| compound | symmetry | case | theory | remark | result |
|---|---|---|---|---|---|
| Zr2NbSb | Ama2 | - | PET-OMAD-S (machine-learned potential) | without LO-TO splitting | highest phonon wavenumber at q = 0 (without LO–TO splitting) 234 cm^-1 |
| monoclinic Mg₃CdBeSeTe₄ | Cm, monoclinic | - | PBEsol | - | modulus of rigidity (Hill average) 14.71 GPa; E_Hill 39.42 GPa; ν_VRH 0.340; polycrystalline P-wave velocity 3.709 km/s; isotropic aggregate V_S 1.826 km/s |
| MgIrAgIn | F-43m | - | LDA | - | density of electronic states g(E) within roughly 0.4 eV on either side of the Fermi level 0.399 states/eV per atom |
| monoclinic LiCe₂RuO₆ | C2/m, monoclinic | - | SevenNet-l3i5 (machine-learned potential) | - | modulus of rigidity (Hill average) 24.08 GPa; E_Hill 66.96 GPa; ν_VRH 0.390; polycrystalline P-wave velocity 4.484 km/s; isotropic aggregate V_S 1.902 km/s; θ_D from elastic constants 279.0 K |
| monoclinic MgCd₂Te₃ | Cm, monoclinic | in the MgZn₂Te₃ lattice | HSE06 | - | computed energy band gap 2.7 eV |
| tetragonal SrCuZnGe₂ | I-4m2, tetragonal | - | r2SCAN | - | cell parameter a 4.261 Å; c 10.56 Å; calculated density 6.269 g cm⁻³; mean nearest-neighbour distance 2.678 Å |
| orthorhombic FeCo₂Rh | Pnma, orthorhombic | - | r2SCAN | - | net magnetic moment μ 1.9 μ_B/atom |
| cubic RbPbRhF₆ | F-43m, cubic | pressurized to 4 GPa | r2SCAN | - | average volume per atom 14 Å^3/atom |
| cubic Ba₂SrIrSe₆ | Fm-3m, cubic | - | r2SCAN | - | ΔE_f -1.2 eV atom⁻¹ |
| orthorhombic Co₂Cu₄AgAl | Pmm2, orthorhombic | - | EAM (force field) | - | average volume per atom 13 Å^3/atom |
| orthorhombic C₂Cl₄N₃P | Cmcm, orthorhombic | pressurized to 2 GPa | GW (G0W0@PBEsol) | - | computed energy band gap 5.7 eV |
| trigonal Mg₂TaO₃ | P-3m1, trigonal | - | r2SCAN | - | cell parameter a 2.896 Å; c 8.015 Å; calculated density 7.920 g cm⁻³; mean nearest-neighbour distance 2.095 Å |